{"compound": "the reaction CHCHO* → C2H2* + O* on Ir(100)", "method": "harmonic transition-state theory on rev-vdW-DF2", "remark": "this method missed its lab check on barriers", "log10 of the forward rate constant in s⁻¹ (200 °C)": 3.9, "log10 of the forward rate constant in s⁻¹ (300 °C)": 5.5, "log10 of the forward rate constant in s⁻¹ (400 °C)": 6.6, "log10 of the backward rate constant in s⁻¹ (300 °C, per site at unit coverages)": 1.1}
{"compound": "Ge–Si bond cleavage in GeH2(OH)-SiH3 (a cluster model of SiGe) by aqueous F⁻ in the presence of NH4⁺", "system": "associative reaction path, 1 M etchant as a preformed complex, 3 added explicit waters", "method": "r2SCAN-D4/SMD//B3LYP-D4", "remark": "this method missed its lab check; ωB97M-V's barriers for Ge and SiGe are far above those from measured etch rates", "Gibbs energy barrier at 25 °C (largest rise from the reactants or any minimum reached first) [kJ/mol]": 136.3, "log10 of the Eyring rate per bond in s⁻¹ (25 °C, 1 mol/L of preassociated etchant)": -11.1}
{"compound": "Ta diffusion along the (11-21)[1-100] symmetric tilt grain boundary in hcp Ru", "method": "DFT (PBEsol)", "remark": "the same calculation in r2SCAN missed its lab check", "energy of the substitutional Ta above the most stable state of Ta there [eV]": 0.00, "energy of the pair of substitutional Ta and a vacancy on Ru sites above the most stable state of Ta there [eV]": 1.82}
{"compound": "cluster of 4 In atoms on the bare RuAl(110) surface", "system": "most stable structure located, not reacted with the substrate", "method": "RPBE", "remark": "the same calculation in r2SCAN+rVV10 missed its lab check; a larger cell may hold a lower, longer shape", "binding energy per atom against isolated adatoms (positive if bound) [eV]": -0.06, "energy to detach one atom as an isolated adatom [eV]": -0.22, "binding energy per atom against free atoms (positive if bound) [eV]": 2.64, "energy to split into adsorbed clusters of 2 and 2 atoms [eV]": -0.25}
{"compound": "hexagonal lanthana", "space_group": "P-3m1, #164", "system": "Hf(La)-Zr(La) complex, most stable configuration of each charge state", "method": "HSE06 hybrid DFT", "remark": "the supercell may bias an open shell's anisotropy; not checked against measurements", "change in formation energy at a hydrostatic volume change of -1.5% (charge -1, Fermi level at the valence band top) [meV]": -92, "change in formation energy at a hydrostatic volume change of +1.5% (charge -1, Fermi level at the valence band top) [meV]": 63, "change in formation energy at -2% biaxial strain in the (001) plane (charge -1, Fermi level at the valence band top) [meV]": -452, "change in formation energy at +2% biaxial strain in the (001) plane (charge -1, Fermi level at the valence band top) [meV]": 155, "change in formation energy at -1% strain under uniaxial stress along [100] in the most favourable orientation (charge -1, Fermi level at the valence band top) [meV]": -117, "change in formation energy at +1% strain under uniaxial stress along [100] in the most favourable orientation (charge -1, Fermi level at the valence band top) [meV]": -90}
{"compound": "gas-phase dissociative ionization e⁻ + ZrCl3(SMe) → ZrCl3 + SMe⁺ (rearranged) + 2 e⁻", "method": "ωB97M-V//ωB97X-D3(BJ)", "remark": "not checked against measurements", "thermochemical threshold energy at 0 K [eV]": 11.37}
{"compound": "rutile GeO2", "space_group": "P42/mnm", "system": "Pt on Ge's site, in its lowest form at each charge", "method": "HSE06 hybrid DFT", "remark": "the supercell may bias an open shell's anisotropy; not checked against measurements", "lowest principal value of the elastic dipole (positive if it expands the crystal) (charge +1, Fermi level at the valence band top) [eV]": 4.3, "middle principal value of the elastic dipole (positive if it expands the crystal) (charge +1, Fermi level at the valence band top) [eV]": 6.3, "highest principal value of the elastic dipole (positive if it expands the crystal) (charge +1, Fermi level at the valence band top) [eV]": 13.4}
{"compound": "europium-doped HfO2 in the polar Pca2_1 phase, Eu on 6.25% of cation sites with compensating V_O on 1.56% of O sites", "system": "at zero stress, one Hf30Eu2O63 SQS realization, spatially uniform switching, roles of polar and spacer layers exchanged", "method": "DFT-LDA", "remark": "not checked against measurements", "energy of the reversed state relative to the start, with the dopants left in place [meV per formula unit]": 20.8, "spontaneous polarization (half the charge switched along c) [μC/cm²]": 51.1}
{"compound": "GaN(0001) at θ(F) = 0.75 ML with respect to top-layer Ga", "system": "top Ga atom (originally bonded to 3 N and 3 F) carrying 2 NMe2 (the surface has 2 F fewer), in-plane supercell area: 1.40 nm2", "method": "r2SCAN+rVV10", "remark": "a state may be metastable; the polar slab has an unscreened field", "Bader charge of the Ga atom [e]": 1.73, "total Bader charge of the ligands [e]": -0.86, "outward displacement of the Ga atom [Å]": 0.22, "length of the Ga atom's shortest bond to the surface [Å]": 2.04, "number of the Ga atom's remaining bonds to the surface": 3}
{"compound": "clean Pt(111)", "system": "ordered monolayer of the sulfonic acid C8H18O3S (R-SO3H → RSO3* + ½ H2, R = octyl)", "method": "rev-vdW-DF2", "remark": "not checked against measurements; a small difference, which magnifies errors; at one density or more, includes a rearrangement of the surface", "reaction energy per added molecule (on going from 3.75 to 4.28 per nm², negative if favourable) [eV]": -1.3, "reaction energy per added molecule (on going from 4.28 to 5.00 per nm², negative if favourable) [eV]": -0.4}
{"compound": "Si-N bond breaking by acid hydrolysis (H3O⁺ in water, Si3N4 cluster model Si(NH2)2(OH)-NHSiH3)", "system": "2 additional explicit water molecules, 1 M etchant, associative mechanism", "method": "r2SCAN-D4/SMD//B3LYP-D4", "remark": "this method missed its lab check; the change with temperature is unreliable; probably overstates the barrier, as another protonated group would leave first; ωB97M-V's Si-N barriers are far below those from measured etch rates", "log10 of the Eyring rate per bond in s⁻¹ (80 °C, 1 mol/L of etchant)": 5.7, "log10 of the Eyring rate per bond in s⁻¹ (160 °C, 1 mol/L of etchant)": 6.7}
{"compound": "NH2/NH-terminated β-Si3N4(0001) (6.0 NH2/nm², 6.0 NH/nm²)", "system": "etch step (*N)2(*NH)SiCl + HF(g) + H2O(g) → (*N)2SiClF···*NH2 + H2O(g) (HF adding across the Si-N back bond (to *NH), with H2O as the proton's relay), lateral cell size: 1.50 nm²", "method": "HSE06-D3(BJ)//r2SCAN+rVV10 with a CCSD(T) cluster correction", "remark": "not checked against measurements; other bonds change too", "reaction energy (from the separated reactants to the separated products) [eV]": -0.89}
{"compound": "AbbA BcA HfSSe/GaSe bilayer, HfSSe on top with its Se plane facing GaSe, then Hf, then S", "system": "stacking written from the bottom layer up, anion sites capitalized, lattice mismatch fully accommodated by strain", "method": "HSE06 on r2SCAN+rVV10 geometries", "remark": "not checked against measurements", "calculated band gap [eV]": 1.43}
{"compound": "m-ZrO2(010) with TiN(001) top and bottom electrodes", "system": "Zr atom (bonded to 4 O at 1.92 to 2.10 Å, 1 Cl at 2.61 Å and 1 N at 2.87 Å; bonded to the added Cl; 2.8 Å into the monoclinic ZrO2(010) from the electrode's outer plane) at Cl on O's site (2.3 Å into the monoclinic ZrO2(010) from the electrode's outer plane) in a stack", "method": "r2SCAN ΔSCF", "remark": "atoms' shifts narrowly missed their lab check; one small model of the interface; the stack has a lower, rebuilt form; includes a wider rearrangement of the stack; the stack's own moments are left out; a final state screened by an electron from the metal, up to 1 eV under the poorly screened one; the oxide's binding energies are probably too high", "difference of the Zr 3d binding energy from that of gaseous ZrF4 (the solid's counted from the Fermi level, and the gas's from the vacuum level) [eV]": -9.29}
{"compound": "hydroxylated monoclinic HfO2(-111), with 2.3 terminal OH and 2.3 bridging OH per nm²", "system": "C atom (in C5H9O2; bonded to 3 H and C; one of 3 alike) of reacted tBuCOOH (split into C5H9O2 (on Hf) and H (on O)), coverage 0.76 per nm²", "method": "r2SCAN ΔSCF on r2SCAN+rVV10 geometries", "remark": "not checked against measurements; other products may be lower", "core-level C 1s binding-energy shift (relative to C bonded to 3 H and C in gaseous tBuCOOH, a mean over 3 such atoms) [eV]": -0.59, "initial-state part of the C 1s shift (relative to C bonded to 3 H and C in gaseous tBuCOOH, a mean over 3 such atoms) [eV]": 0.39, "final-state (screening) part of the C 1s shift (relative to C bonded to 3 H and C in gaseous tBuCOOH, a mean over 3 such atoms) [eV]": -0.98}
{"compound": "hydrogenated amorphous silicon, with 10% H (modelled as H12Si108)", "system": "reaction Si-H + HCl → Si-Cl + H2 of one molecule with one Si-H bond, at one 1.49 Å bond picked as typical, with the attacked Si bonded to 2 H and 2 Si, and the leaving H to 1 Si, in the product", "method": "r2SCAN+rVV10", "remark": "a learned potential made the glass", "Bader charge of the attacked Si [e]": 0.99, "Bader charge of the molecule's Cl [e]": -0.78}
{"compound": "InGaZnO4 in a low-density amorphous state at 5.53 g/cm³", "system": "O atom (bonded to 2 Ga and 1 Zn; 3.46 Å from the defect) at an O vacancy (charge +2; the missing O was bonded to 1 In, 1 Ga and 2 Zn; nearest metals Zn at 1.5 Å, Ga at 2.3 Å, In at 2.4 Å, Ga at 3.2 Å and Zn at 3.3 Å)", "method": "LAK on r2SCAN geometries", "remark": "such values missed their lab check; a learned potential made the glass", "quadrupole coupling C_Q of ¹⁷O [MHz]": 4.64}
{"compound": "slab model of the tetragonal ZrO2 (101) surface (P42/nmc, free-standing, 6 cation layers)", "system": "indexed on a 3.6 × 3.6 × 5.2 Å cell, with 2 H2O taken up on each face, doped with 2 Y for Zr and 1 O vacancy per 45 Å² cell, dopants in the outermost cation layer", "method": "r2SCAN+rVV10", "remark": "not checked against measurements", "mean effective coordination number of Y": 6.8, "mean bond length of Y [Å]": 2.306, "mean Bader charge of Y [e]": 2.26, "shortest distance from Y to Y [Å]": 3.58, "shortest distance from Y to O vacancy [Å]": 2.22, "mean change in the bond vectors far from the dopants [Å]": 0.01}
{"compound": "a-In–Ga–Zn–O with cation ratio In:Ga:Zn = 1:3:6", "system": "Zn atom (bonded to 4 O; 3.95 Å from the defect) at interstitial H (charge -1; as a hydroxyl; nearest metals Zn at 2.6 Å, Zn at 2.6 Å, Zn at 2.6 Å, Ga at 2.6 Å and Zn at 2.8 Å)", "method": "r2SCAN meta-GGA", "remark": "such values missed their lab check; a learned potential made the glass; it may ionize in a larger cell; metals trap two of the electrons, and in HSE06 such forms are almost never as stable as charge +1; includes a lasting rearrangement of the glass", "quadrupole coupling C_Q of ⁶⁷Zn [MHz]": -25.5, "field-gradient asymmetry η": 0.50}
{"compound": "first transition state in the aqueous cleavage of the Si-Cl bond of Si(SiH3)3-Cl (a cluster model of silicon after a halogen's etch) by acid hydrolysis with H3O⁺", "system": "4 further explicit waters, etchant at 1 mol/L, associative path; at this point: Si-O forms", "method": "ωB97M-V/SMD//B3LYP-D4", "Si-Cl Wiberg bond order (bond to the leaving group)": 0.63, "intrinsic atomic orbital charge on the central Si [e]": 0.26, "intrinsic atomic orbital charge on the leaving Cl [e]": -0.49, "Si-O Wiberg bond order (forming bond)": 0.17}
{"compound": "gas-phase reaction SiHI2CH3 + HI → SiHI3 + CH4", "method": "transition-state theory with Eckart tunneling on CCSD(T)//ωB97X-D3(BJ)", "remark": "the same calculation in ωB97M-V missed its lab check on rates; its basis overbinds saddles with such heavy atoms, so the barrier is probably too low", "log10 of the rate constant in cm³ molecule⁻¹ s⁻¹ (100 °C, high-pressure limit)": -41.2, "log10 of the rate constant in cm³ molecule⁻¹ s⁻¹ (200 °C, high-pressure limit)": -35.3, "log10 of the rate constant in cm³ molecule⁻¹ s⁻¹ (300 °C, high-pressure limit)": -31.5, "log10 of the rate constant in cm³ molecule⁻¹ s⁻¹ (400 °C, high-pressure limit)": -28.8}
{"compound": "the gas-phase ligand exchange CuCl + Ga(CH3)3 → Cu(CH3) + Ga(CH3)2Cl", "method": "collision-limit rate theory on ωB97M-V//ωB97X-D3(BJ)", "remark": "not checked against measurements; no saddle was found, and the real rate may be far lower; the pair may be trapped as a complex", "log10 of an upper bound on the reaction probability per collision (100 °C, high-pressure limit)": -0.1, "log10 of an upper bound on the reaction probability per collision (200 °C, high-pressure limit)": -0.1, "log10 of an upper bound on the reaction probability per collision (300 °C, high-pressure limit)": -0.1, "log10 of an upper bound on the reaction probability per collision (400 °C, high-pressure limit)": -0.1}
{"compound": "cubic diamond (carbon)", "system": "vanadium substitutional, overall spin moment 1 μB when the defect charge is 0, 2 μB when it is -1", "method": "DD-r2SCAN", "mass-weighted displacement ΔQ between the charge states (0/-1) [amu^½ Å]": 0.24, "largest displacement of an atom between the charge states (0/-1) [Å]": 0.02}
{"compound": "magnesium-doped Hf0.25Zr0.75O2 in the polar Pca2_1 phase, Mg on 6.25% of cation sites with compensating V_O on 3.12% of O sites", "system": "σ = 0, single SQS configuration, Zr23Hf7Mg2O62", "method": "r2SCAN meta-GGA", "remark": "not checked against measurements", "lattice constant a [Å]": 5.245, "lattice constant b [Å]": 5.067, "lattice constant c [Å]": 5.102}
{"compound": "gaseous As(O)H2", "system": "name: dihydridooxoarsenic", "method": "binary-encounter-Bethe (BEB) theory on G0W0 levels//ωB97X-D3(BJ)", "remark": "this method missed its lab check", "peak total electron-impact ionization cross section [Å²]": 6.17}
{"compound": "diamond-cubic germanium", "system": "N(Ge)-V(Ge) complex, at the measured lattice, charge -1, atom: Ge with 3 Ge at 2.49 to 2.50 Å, 2.0 Å from the defect", "method": "HSE06 ΔSCF on r2SCAN geometries", "remark": "such values missed their lab check; the ground state's spin is unsure; one k-point can split like atoms by about 0.3 eV", "core-level Ge 2p binding-energy shift (relative to the perfect crystal) [eV]": -0.98}
{"compound": "AlH3(N(CH3)3) adsorbed on Al/Ni-terminated NiAl(110) precovered with 3.7 (Cp) per nm²", "system": "periodic surface cell of 1.64 square nanometres", "method": "rev-vdW-DF2", "remark": "the layer rearranges into a higher form than its reference, and a lower one may exist", "net Bader charge on the adsorbate [e]": 0.41, "work function change on adsorption [eV]": -0.18}
{"compound": "amorphous TiSi2O6", "system": "one NO molecule, at one cell's bottleneck, in a ring of 3 Ti, 4 Si and 7 O atoms, centred 2.12 Å from the nearest atom of the undisturbed glass, closest contact O to O 2.47 Å", "method": "r2SCAN on r2SCAN+rVV10 geometries", "remark": "not checked against measurements; a learned potential made the glass; the search can miss sites where the gas takes an electron or reacts; the top is approximate, as no saddle converged", "barrier to permeation (highest point of the easiest path through the glass, relative to the free gas) [eV]": 1.06, "barrier to diffusion (highest point of the easiest path through the glass, relative to the lowest site) [eV]": 1.27}
{"compound": "amorphous indium gallium oxide with an atomic In:Ga ratio of 3:1", "system": "O atom (bonded to 3 In and 1 Ga; 3.43 Å from the defect) at interstitial H (charge -1; as a hydroxyl; nearest metals In at 2.5 Å, In at 2.5 Å, In at 2.8 Å, In at 3.0 Å and In at 3.3 Å)", "method": "r2SCAN meta-GGA", "remark": "such values missed their lab check; a learned potential made the glass; it may ionize in a larger cell; metals trap two of the electrons, and in HSE06 such forms are almost never as stable as charge +1; includes a lasting rearrangement of the glass", "quadrupole coupling C_Q of ¹⁷O [MHz]": -3.09, "field-gradient asymmetry η": 0.69}
{"compound": "In2O3 with an amorphous structure", "system": "O atom (bonded to 4 In at 2.13 to 2.29 Å) (the higher in coupling of 2 such), pristine structure from quench run 7", "method": "r2SCAN with semicore states", "remark": "such values missed their lab check; a learned potential made the glass; the sign means little, as η is near 1", "quadrupole coupling C_Q of ¹⁷O [MHz]": 2.00}
{"compound": "O dangling bond (backed by one Si) with added F near the interface of SiO2 on Si(001) (model 3)", "system": "at a depth of 5.4 Å in amorphous SiO2 from interface 1", "method": "HSE06 hybrid DFT", "remark": "one site in one model; the site was built around H, so may be tight; a lower structure may be missing; not checked against measurements", "binding energy (positive if bound) relative to a free F atom (charge 0 before and after) [eV]": 1.94}
{"compound": "amorphous gallium zinc oxide with an atomic Ga:Zn ratio of 5:1", "system": "O atom (bonded to 3 Ga; 2.91 Å from the defect) at an O vacancy (charge +2; the missing O was bonded to 3 Ga and 1 Zn; nearest metals Zn at 2.3 Å, Ga at 2.4 Å, Ga at 2.5 Å, Ga at 2.6 Å and Ga at 3.2 Å)", "method": "HSE06 on r2SCAN geometries", "remark": "such values missed their lab check; a learned potential made the glass; includes a lasting rearrangement of the glass", "quadrupole coupling C_Q of ¹⁷O [MHz]": 4.30}